a-InZnO (In:Zn = 5:1), In atom (bonded to 5 O; to 6 O without the defect; 3.66 Å from the defect) at an O vacancy with one H 2.8 Å away (charge -1; as H on metal; the missing O was bonded to 2 In and 1 Zn; the metals nearest to the vacant site are In at 1.8 Å, Zn at 1.9 Å, In at 2.5 Å, Zn at 2.7 Å and In at 3.6 Å) by LAK on r2SCAN geometries (remark: such values missed their lab check, which had only other elements; a learned potential made the glass; it may ionize in a larger cell; metals trap two of the electrons, and in HSE06 such forms are almost never as stable as charge +1) -> quadrupole coupling C_Q of ¹¹⁵In 294 MHz
HfO2 (Pca21), Al on Hf's site next to F on O's site, charge -1, spin 1/2, on the O site with 3 Hf at a mean 2.10 Å, about C1 symmetry, nucleus: O with 4 Hf at 2.10 to 2.27 Å, 2.27 Å from the atom with the most spin by DFT-HSE06 (remark: this charge is never the stable one; the electron may be partly the host's own) -> isotropic ¹⁷O hyperfine coupling a -14.7 MHz, axial ¹⁷O hyperfine coupling b (A∥ = a + 2b) -6.82 MHz, quadrupole coupling eQVzz/h of ¹⁷O 1.11 MHz, field-gradient asymmetry η 0.86, net spin on the atom (in its Voronoi cell) 0.093 electrons, net s spin on the atom (in its PAW sphere) 0.002 electrons
magnesium oxide, N-Li pair (N(O)–Li(Mg)), charge +3, spin 1/2, about Cs symmetry, nucleus: Mg with 6 O at 1.97 to 2.15 Å and 1 N at 2.46 Å, 2.46 Å from the atom with the most spin by PBEsol on HSE06 geometries (remark: the isotropic part lacks core polarization) -> isotropic ²⁵Mg hyperfine coupling a -2.21 MHz, axial ²⁵Mg hyperfine coupling b (A∥ = a + 2b) -0.41 MHz
amorphous In-Ga-Zn oxide (In:Ga:Zn = 1:3:6), Ga atom (bonded to 4 O; 3.29 Å from the defect) at an O vacancy holding two H (charge +2; as one H on metal and a hydroxyl; the missing O was bonded to 1 Ga and 3 Zn; nearest metals Ga at 1.6 Å, Zn at 2.1 Å, Zn at 2.1 Å, Zn at 2.6 Å and In at 3.4 Å) by DFT-r2SCAN (remark: not checked against measurements; a learned potential made the glass; without the cell's charged background, about 0.2 eV higher per unit of positive charge; with the core hole its sign may differ) -> initial-state Ga 1s binding-energy shift (relative to its element's mean in the defect-free film) -0.24 eV, initial-state Ga 1s binding-energy shift (relative to the same atom without the defect) -0.16 eV
surface step SiH₃CH₃(ads) → CH₃(ads) + SiH₃(ads) on Co/Si-terminated CoSi(100) with a preadsorbed iPr-amd coverage of 1.3 nm⁻², 1.56 nm² cell, iPr-amd: N,N'-diisopropylacetamidinate by harmonic transition-state theory on r2SCAN+rVV10//rev-vdW-DF2 (remark: the same calculation in rev-vdW-DF2 missed its lab check on clean surfaces' barriers; it may split as it lands; the barrier may be too high, as the path starts above the reactants' lowest state; the slab's lower magnetic state isn't used) -> log10 of the forward rate constant in s⁻¹ (200 °C) 1.4, log10 of the forward rate constant in s⁻¹ (300 °C) 3.3, log10 of the forward rate constant in s⁻¹ (400 °C) 4.6
monoclinic zirconium dioxide (P2₁/c, monoclinic), Nb-Ga pair (Nb(Zr)–Ga(Zr)), charge -1, spin 1/2, about C1 symmetry, nucleus: O with 1 Nb at 2.13 Å and 3 Zr at 2.16 to 2.28 Å, 2.13 Å from the atom with the most spin by r2SCAN on HSE06 geometries -> quadrupole coupling eQVzz/h of ¹⁷O 1.13 MHz, net spin on the atom (in its Voronoi cell) 0.022 electrons
bare β-Ga2O3(010), C atom (bonded to H and 2 C; one of 5 alike) of intact adsorbed aniline, coverage 0.73 per nm² by HSE06 ΔSCF on r2SCAN+rVV10 geometries (remark: its lab check passed, but had no case like this; the surface is metastable, as it has a lower form) -> core-level C 1s binding energy (from the vacuum level of the adsorbate-free surface, calibrated to one measured line) 291.09 eV
Al₂O₃ film on the Ge(001) substrate, O atom (bonded to 1 Al at 1.88 Å and 2 Ge at 1.91 to 1.92 Å; 4.2 Å from the defect's centre; 0.6 Å into the amorphous Al2O3 from the interface) at a Ge dangling bond (backed by three Ge) with N in place of the Ge (charge -1; spin moment 1 μB; 1.2 Å into the Ge from the interface) in a stack by r2SCAN ΔSCF on HSE06 geometries (remark: atoms' shifts narrowly missed their lab check; one small model of the interface; the mean of any spin-split line) -> core-level O 1s binding-energy shift (relative to the same atom without the defect) -0.26 eV
clean Cu(111) surface, O atom (bonded to C and Si; one of 2 alike) of intact adsorbed SiPh(OMe)3, coverage 0.67 per nm² by r2SCAN on r2SCAN+rVV10 geometries (remark: the hole is probably overscreened in this small cell; a charge-transfer final state, so the main line may lie higher) -> Bader charge of O (with the core hole, counting its charge) -0.80 e, adsorbate's gain of Bader electrons with the core hole (which overstates the charge transfer) 0.56
Co adatom on pseudomorphic 2 ML Ir/Ru(0001) by transition-state theory on r2SCAN+rVV10 (remark: not checked against measurements; the added element's arrangement is assumed) -> rate per path of hopping in the easiest direction (25 °C) 1.4e+09 s⁻¹, rate per path of hopping in the easiest direction (100 °C) 6.2e+09 s⁻¹, rate per path of hopping in the easiest direction (250 °C) 3.4e+10 s⁻¹, rate per path of hopping in the easiest direction (400 °C) 8.7e+10 s⁻¹
clean Rh(111) surface, S atom (bonded to H and C, and to 2 Rh of the surface) of intact adsorbed MeSH, coverage 1.01 per nm² by r2SCAN on r2SCAN+rVV10 geometries (remark: at best metastable, as a reacted form is lower) -> Bader charge of S (ground state) 0.07 e, Bader charge of S (with the core hole, counting its charge) -0.17 e, adsorbate's gain of Bader electrons with the core hole (which overstates the charge transfer) 0.84
post-reactive complex for TiHF₃ + AlH₃ → TiH₂F₂ + AlH₂F (ligand exchange, gas phase), singlet by ωB97X-D3(BJ) -> Ti-F distance (bond that the reaction breaks) 2.00 Å, Ti-F Mayer bond order (bond that the reaction breaks) 0.38, Al-H distance (bond that the reaction breaks) 3.90 Å, Al-H Mayer bond order (bond that the reaction breaks) 0.00, Ti-H distance (bond that the reaction forms) 1.65 Å, Ti-H Mayer bond order (bond that the reaction forms) 0.95
OH-terminated α-cristobalite SiO₂(101) with 4.9 single Si-OH groups per nm², loss peak (mostly the umbrella of CH3 bonded to Si) in the infrared difference spectrum (after less before, reacting groups only, field normal to the surface, 20 cm-1 line width) of the step O-SiMe3* + SiCl4 → O-SiCl3* + SiMe3Cl (earlier: SiMe3(NMe2) binds at O-H and loses NMe2 as HNMe2), 1.6 nm² cell by r2SCAN+rVV10 (remark: not checked against measurements; the product may have lower forms) -> infrared intensity lost (per cell, as that of one line of the same height) 15 km/mol
a single Cr adatom at a close-packed step of Au(100) by RPBE -> energy at the step's foot relative to the terrace -0.226 eV
amorphous oxide with a metal composition of In:Ga:Zn = 1:2:1, Zn atom (neighbours O at 1.94, 1.96 and 2.01 Å; H at 1.78 Å; nearest metal In at 2.86 Å; 1.78 Å from the defect) at an O vacancy with one H 3.4 Å away (charge 0; as H on metal; the missing O was bonded to 1 In, 2 Ga and 1 Zn; the metals nearest to the vacant site are In at 1.8 Å, Zn at 2.0 Å, Ga at 2.5 Å, Ga at 3.2 Å and Ga at 3.3 Å) by HSE06 on r2SCAN geometries (remark: not checked against measurements; a learned potential made the glass; the isotropic part lacks core polarization; this form is never the stable one in HSE06) -> isotropic ⁶⁷Zn hyperfine coupling 26.6 MHz, principal ⁶⁷Zn hyperfine value (smallest in size) 18.9 MHz, principal ⁶⁷Zn hyperfine value (middle in size) 20.3 MHz, principal ⁶⁷Zn hyperfine value (largest in size) 40.7 MHz
Si₃H₈* → SiH₃SiH₂* + SiH₃* step on Si-terminated C54 TiSi₂(111) at a C₆H₆ pre-coverage of 1.7 nm⁻², 1.82 nm² cell by optB88-vdW//rev-vdW-DF2 (remark: the same calculation in rev-vdW-DF2 missed its lab check on clean surfaces' barriers) -> reverse activation barrier from the separately adsorbed products 1.40 eV, energy of the transition state relative to the gas-phase reactant 0.18 eV
W(NtBu)2(NMe2)2 adsorbed on bare AlN(10-10), coverage 0.59 per nm², intact by RPBE-D3//r2SCAN+rVV10 (remark: not checked against measurements; at best metastable, as a reacted form is lower in r2SCAN+rVV10) -> adsorption energy (negative if bound) -4.40 eV
amorphous InGaZnO₄ with 6.9 OH/nm², band of the O-H stretch of hydrogen-bonded OH bonded to two Zn (one mode per cell) at the reacting site before the step O-SiH2(NEt2)* + H2O → O-SiH2(OH)* + HNEt2 (earlier: SiH2(NEt2)2 binds at O-H and loses NEt2 as HNEt2), 1.2 nm² cell by rev-vdW-DF2 (remark: one small patch, and a learned potential made the glass) -> mean length of the stretching bonds 0.985 Å
zirconium diboride (P6/mmm, hexagonal), Ga replacing Zr, rich limits set by the pure elements or spontaneous vacancies, ignoring other compounds by PBEsol on r2SCAN geometries (remark: not checked against measurements; may not be converged with the cell's size) -> solution energy (Zr-rich, Ga from bulk Ga) 5.16 eV, solution energy (B-rich, Ga from bulk Ga) 1.92 eV
the reaction MoCp2* + H* → Mo(Cp)* + CpH* on Mo/N-terminated β-Mo2N(001) by harmonic transition-state theory on RPBE//rev-vdW-DF2 (remark: a lower path, on which other bonds change too, may exist; only an estimate, as no saddle converged) -> log10 of the backward rate constant in s⁻¹ (300 °C, per site at unit coverages) -9.7
α-aluminum oxide (R3̄c, rhombohedral), Mg-Ca pair (Mg(Al)–Ca(Al)), charge -1, spin 1/2, about C1 symmetry, nucleus: Ca with 6 O at 2.08 to 2.33 Å, part of the defect, 2.12 Å from the atom with the most spin by PBEsol on HSE06 geometries -> quadrupole coupling eQVzz/h of ⁴³Ca -4.85 MHz, net spin on the atom (in its Voronoi cell) 0.019 electrons
Si vacancy with added H near the interface of SiO₂ on the polar faces of 4H-SiC, 0.7 Å into the 4H-SiC from interface 1, the Si face, (0001), of 4H-SiC against SiO2 by TASK (remark: one site in one model; includes a wider rearrangement of the stack; a broken-symmetry spin state; the same calculation in HSE06 missed its lab check) -> transition level above valence band of 4H-SiC (0/-1) 0.75 eV
perovskite SrTiO₃:Ba (4 Ba_Sr per 8 f.u.), one quasi-random cell, (111) film at -2% biaxial strain, space group Cc, pseudocubic axes a ≤ b ≤ c, single domain at 0 K and fixed strain by r2SCAN+rVV10 with PBEsol's Born charges and ε∞ (remark: this method missed its lab check; functionals disagree on whether it's polar; for one orientation of the dopants; seems to include a switch that may be irreversible; the cell is polar, so this may be a frozen ferroelectric's response; r2SCAN+rVV10 missed a lab check of how strain shifts anatase's soft mode; omits the quantum motion that keeps real SrTiO3 non-polar) -> polarization induced by 1 MV/cm (normal to the film, in the softer sense) 50.47 μC/cm², energy density stored at 1 MV/cm (normal to the film, in the softer sense) 3.82 J/cm³
ZnO, layered hexagonal, buckling suppressed by constraint, Sc dopant on 12.5% and compensating V_cation on 6.25% of cation sites, stress-free, one quasi-random Zn39Sc6O48 cell by DFT-PBEsol (remark: not checked against measurements) -> energy relative to the wurtzite phase 50.7 meV per formula unit
GaN(101̄0):NH₂,H (one NH₂ per top Ga, one H per top N) with 4.1 NH₂ nm⁻² → Cl, 0.99 nm² cell by RPBE//r2SCAN+rVV10 -> shift of the vacuum level from the unmodified surface (against the potential deep in the slab) 0.75 eV
amorphous In-Ga-Zn oxide (In:Ga:Zn = 2:1:3), O atom (bonded to 1 In and 3 Zn; to 1 In and 2 Zn without the defect; 2.96 Å from the defect) at interstitial H (charge -1; as a hydroxyl; nearest metals Zn at 2.3 Å, Zn at 2.3 Å, Zn at 2.5 Å, Zn at 2.6 Å and Zn at 2.8 Å) by DFT-r2SCAN (remark: such values missed their lab check; a learned potential made the glass; metals trap two of the electrons, and in HSE06 such forms are almost never as stable as charge +1; includes a lasting rearrangement of the glass) -> quadrupole coupling C_Q of ¹⁷O 2.41 MHz, field-gradient asymmetry η 0.83
Zr₂Al₂O₇ (amorphous), one N2 molecule, at one cell's lowest site, centred 2.51 Å from the nearest atom of the undisturbed glass, closest contact N to Al 2.16 Å by rev-vdW-DF2 on r2SCAN+rVV10 geometries (remark: not checked against measurements; a learned potential made the glass; for the intact gas, which may also react with the glass) -> solution energy (from the free gas, negative if bound) 1.04 eV
gaseous Mg(thd)2, name: bis(2,2,6,6-tetramethyl-3,5-heptanedionato)magnesium by binary-encounter-Bethe (BEB) theory on Hartree-Fock orbitals with an ωB97M-V threshold (remark: this method missed its lab check) -> peak total electron-impact ionization cross section 59.4 Å²
*MoOCl₄ → *MoOCl₃ + *Cl on CO*-precovered Mo(321), 7.2 CO* nm⁻², 1.11 nm² cell by rev-vdW-DF2 (remark: this method missed its lab check on clean surfaces' barriers; the layer rearranges into a higher form than its reference, and a lower one may exist) -> energy of the transition state less that on the clean surface, both relative to the gas 2.64 eV
amorphous oxide with a metal composition of In:Ga:Zn = 2:1:2, H atom (neighbours Ga at 1.60 Å (which has 3 O), In at 2.16 Å (4 O); nearest O at 2.75 and 2.78 Å) at an O vacancy holding one H (charge +1; as H on metal; the missing O was bonded to 1 In, 1 Ga and 1 Zn; nearest metals Ga at 1.7 Å, In at 2.3 Å, Zn at 2.4 Å, In at 3.3 Å and Zn at 3.3 Å) by LAK on r2SCAN geometries (remark: such values missed their lab check, which had only other elements; a learned potential made the glass) -> quadrupole coupling C_Q of ²H 0.077 MHz, field-gradient asymmetry η 0.12
NH-terminated TiN(111) with NH at every N site of the next layer, reaction N-H* + BCl3 → N-BCl2* + HCl (first ligand exchange), 0.93 nm² cell by r2SCAN+rVV10 (remark: not checked against measurements; that state lies past the path's highest saddle) -> adsorption energy before reaction (negative if bound) -1.02 eV
diamond cubic Si (Fd-3m), S on Si's site next to Sb on Si's site, charge 0, spin 1/2, about C3v symmetry, nucleus: Si with 4 Si at 2.35 to 2.37 Å, 3.75 Å from the atom with the most spin, mean of 6 alike by r2SCAN on HSE06 geometries (remark: the cell is far too small for this state) -> net spin on the atom (in its Voronoi cell) 0.013 electrons